Computed values

Compound, Case, Method, Remark, Change in adsorption energy from the clean surface (positive if weaker) [eV]
SiH3SiH2 adsorbed on Si-terminated CoSi2(111) precovered with 2.7 Me-amd per nm², "1.49 nm² cell, Me-amd: N,N'-dimethylacetamidinate", rev-vdW-DF2, "this method missed its lab check on clean surfaces; the layer rearranges into a higher form than its reference, and a lower one may exist; a bond is so stretched that an adsorbate may be little more than its pieces; the layer has a lower arrangement that the search missed; the clean surface was searched harder than the layer; the clean surface's cell may differ in width", 0.71
HCOO adsorbed on the Ru(0001) surface with 2.5 preadsorbed acetylacetonate ligands per nm², "1.59 nm² cell, acac: acetylacetonate", rev-vdW-DF2, this method missed its lab check on clean surfaces; the clean surface's cell may differ in width, -0.05
SiH3SiH2SiH2 adsorbed on Si-terminated NbSi2(10-12) precovered with 13.7 Si per nm², 1.53 nm² cell, optB88-vdW//rev-vdW-DF2, the same calculation in rev-vdW-DF2 missed its lab check on clean surfaces; an adsorbed state may be short-lived; the layer has a lower arrangement that the search missed, 0.42
AlH(CH3)* on Al–Sc-terminated Al3Sc(111) with 3.0 preadsorbed Cp groups per nm², slab area 2.03 × 10⁻¹⁴ cm² per cell, rev-vdW-DF2, this method missed its lab check on clean surfaces; the surface itself rearranges; an adsorbed state may be short-lived; may include a further rebuilding of the surface; the clean surface's cell may differ in width, 0.13
Al(CH3)3 adsorbed on the Mo(110) surface with 2.3 preadsorbed Cp ligands per nm², slab area 1.75 × 10⁻¹⁴ cm² per cell, optB88-vdW//rev-vdW-DF2, the same calculation in rev-vdW-DF2 missed its lab check on clean surfaces; an adsorbed state may be short-lived; it may split as it lands; the clean surface's cell may differ in width, 0.15
COOH adsorbed on the Rh(211) surface with 1.7 preadsorbed Cp ligands per nm², slab area 1.78 × 10⁻¹⁴ cm² per cell, r2SCAN+rVV10//rev-vdW-DF2, the same calculation in rev-vdW-DF2 missed its lab check on clean surfaces; the search may have missed a lower arrangement of the layer; the slab's lower magnetic state isn't used; the clean surface's cell may differ in width, -0.10
Al(CH3)3 adsorbed on Al-terminated RuAl(100) precovered with 14.9 F per nm², 1.07 nm² cell, rev-vdW-DF2, this method missed its lab check on clean surfaces; the surface itself rearranges; it binds differently on the clean surface, 0.71
SiH3SiHSiH3 adsorbed on Si-terminated IrSi(011) (axes b < a < c) precovered with 5.1 F per nm², 1.57 nm² cell, RPBE//rev-vdW-DF2, the same calculation in rev-vdW-DF2 missed its lab check on clean surfaces; a bond is so stretched that an adsorbate may be little more than its pieces; an adsorbed state may be short-lived; an adsorbate has partly split, 0.49
SiCl4 on the Si-terminated (112) surface of tetragonal MoSi2 bearing 1.8 C6H6 species per nm², slab area 1.65 × 10⁻¹⁴ cm² per cell, r2SCAN+rVV10//rev-vdW-DF2, the same calculation in rev-vdW-DF2 missed its lab check on clean surfaces; the clean surface's cell may differ in width, -0.13
AlH3(N(CH3)3) adsorbed on Al-terminated θ-CuAl2(001) precovered with 2.2 Me-amd per nm², "1.83 nm² cell, Me-amd: N,N'-dimethylacetamidinate", RPBE//rev-vdW-DF2, the same calculation in rev-vdW-DF2 missed its lab check on clean surfaces; the layer has a lower arrangement that the search missed; the clean surface's cell may differ in width, 1.76
(CH3)2NNH2 adsorbate on Ir(111) precovered with ethylcyclopentadienyl at an areal density of 1.9 nm⁻², slab area 1.61 × 10⁻¹⁴ cm² per cell, r2SCAN+rVV10//rev-vdW-DF2, the same calculation in rev-vdW-DF2 missed its lab check on clean surfaces; the clean surface's cell may differ in width, 0.75
Ni(cyclo[CCHCHCHCH])(NO) adsorbed on Ni-terminated δ-Ni2Si(100) (axes b < a < c) precovered with 15.3 Si per nm², slab area 1.05 × 10⁻¹⁴ cm² per cell, rev-vdW-DF2, "this method missed its lab check on clean surfaces; the surface itself rearranges; an adsorbed state may be short-lived; an adsorbate's ring lies on the surface, and has nearly left its metal; it binds differently on the clean surface", -0.68
adsorbed AlH(CH3)2 on the aluminum-terminated (110) surface of Al3Ti already bearing 8.6 CH3 per square nanometer, slab area 1.4 × 10⁻¹⁴ cm² per cell, rev-vdW-DF2, this method missed its lab check on clean surfaces; an adsorbed state may be short-lived; the layer has a lower arrangement that the search missed; the layer is metastable; it binds differently on the clean surface, 0.97
Ni(dmap)2 adsorbed on Ni/Si-terminated NiSi(111) precovered with 1.3 dmap per nm², "1.54 nm² cell, dmap: 1-dimethylamino-2-propoxide", rev-vdW-DF2, this method missed its lab check on clean surfaces; an adsorbed state may be short-lived, 0.43
"Al(CH3)2Cl on NiAl(110) (Al/Ni termination) precovered by N,N′-dimethylacetamidinate at 3.0 per nm²", "1.64 nm² cell, Me-amd: N,N'-dimethylacetamidinate", rev-vdW-DF2, this method missed its lab check on clean surfaces; the clean surface's cell may differ in width; it binds differently on the clean surface, 0.69
PtCl2(CO)2 adsorbed on Si-terminated PtSi(011) (axes b < a < c) precovered with 3.8 CH3 per nm², slab area 1.58 × 10⁻¹⁴ cm² per cell, RPBE//rev-vdW-DF2, "the same calculation in rev-vdW-DF2 missed its lab check on clean surfaces; the layer rearranges into a higher form than its reference, and a lower one may exist; an adsorbed state may be short-lived; it may split as it lands; a pose with a barely broken bond is lower", 1.71